{"formula": "Fr2CuAgTiTe4", "sg": "C222", "xc": "r2SCAN+D3(BJ)", "electron band mass [mₑ]": 0.91}
{"formula": "Li2RbKI4", "sg": "Amm2", "xc": "TASK", "remark": "doubtful", "electron band mass [mₑ]": 0.39}
{"formula": "In2BiRbCl6", "sg": "R3", "xc": "DFT-PBEsol", "electron band mass [mₑ]": 1.85}
{"formula": "InGa3ScN5", "sg": "Imm2", "xc": "DFT-PBEsol", "electron band mass [mₑ]": 0.47}
{"formula": "KRbH2I4", "sg": "I222", "xc": "DFT-HSE06", "electron band mass [mₑ]": 0.31}
{"formula": "AlMg2AgS4", "sg": "I-42m", "xc": "DFT-HSE06", "electron band mass [mₑ]": 0.25}
{"formula": "Ca3SrGe2O8", "sg": "Pm", "xc": "r2SCAN+rVV10", "electron band mass [mₑ]": 0.40}
{"formula": "Mg6Se4TeS", "sg": "Cm", "xc": "vdW-DF2", "electron band mass [mₑ]": 0.20}
{"formula": "Sc2Zn2MgO6", "sg": "R3m", "xc": "r2SCAN+D3(BJ)", "electron band mass [mₑ]": 0.78}
{"formula": "SnSrAuAgCl6", "sg": "R3", "xc": "r2SCAN+D3(BJ)", "electron band mass [mₑ]": 0.82}
{"formula": "Ba4Sr2ZrO8", "sg": "I4/mmm", "xc": "SOGGA", "electron band mass [mₑ]": 0.62}
{"formula": "MoMgO4", "sg": "Cmcm", "xc": "TASK", "remark": "doubtful", "electron band mass [mₑ]": 3.41}
{"formula": "BaAcGaO4", "sg": "I4mm", "xc": "r2SCAN+D3(BJ)", "electron band mass [mₑ]": 0.52}
{"formula": "ThCaBr6", "sg": "C2/m", "xc": "r2SCAN+D4", "remark": "doubtful", "electron band mass [mₑ]": 8.05}
{"formula": "Al2STe2", "sg": "Imm2", "xc": "DFT-r2SCAN", "remark": "doubtful", "electron band mass [mₑ]": 0.37}
{"formula": "Mg2Ca2Sr2Sb2AsP", "sg": "Cm", "xc": "DFT-PBEsol", "electron band mass [mₑ]": 0.29}
{"formula": "BaTa2As2O11", "sg": "R-3m", "xc": "DFT-PBEsol", "electron band mass [mₑ]": 0.63}
{"formula": "NaK3Cs2H4Br2", "sg": "Amm2", "xc": "r2SCAN+D4", "electron band mass [mₑ]": 0.56}
{"formula": "Tl2RbGd3S6", "sg": "C2/m", "xc": "DFT-PBEsol", "remark": "doubtful", "electron band mass [mₑ]": 3.21}
{"formula": "Hg2MgS3", "sg": "P3m1", "xc": "TASK", "electron band mass [mₑ]": 0.16}
{"formula": "BaLaKF6", "sg": "P3", "xc": "DFT-PBEsol", "remark": "doubtful", "electron band mass [mₑ]": 2.35}
{"formula": "TaAuF6", "sg": "P42/mcm", "xc": "vdW-DF", "electron band mass [mₑ]": 0.68}
{"formula": "PtSnHfSe3S3", "sg": "P1", "xc": "r2SCAN+rVV10", "remark": "doubtful", "electron band mass [mₑ]": 0.68}
{"formula": "IrLaH6", "sg": "R-3m", "xc": "LDA+SOC", "electron band mass [mₑ]": 0.64}
{"formula": "Al2Mg2S2Se3", "sg": "P-3m1", "xc": "r2SCAN+D3(BJ)-ATM", "electron band mass [mₑ]": 0.39}
{"formula": "Li4K2AsSb", "sg": "Pmm2", "xc": "DFT-r2SCAN", "electron band mass [mₑ]": 0.28}
{"formula": "Sn2Sr3BaTe6", "sg": "Cm", "xc": "DFT-r2SCAN", "electron band mass [mₑ]": 0.27}
{"formula": "CaBiAsO6", "sg": "P312", "xc": "DFT-HSE06", "electron band mass [mₑ]": 0.46}
{"formula": "NaBrF4", "sg": "I-4", "xc": "DFT-PBEsol", "electron band mass [mₑ]": 2.11}
{"formula": "CdHgBeSe3", "sg": "Imm2", "xc": "rSCAN", "electron band mass [mₑ]": 0.10}
{"formula": "LuScV2O8", "sg": "I-4", "xc": "mTASK", "remark": "doubtful", "electron band mass [mₑ]": 3.11}
{"formula": "HgMgSi2As3P", "sg": "P1", "xc": "MGGAC", "electron band mass [mₑ]": 0.27}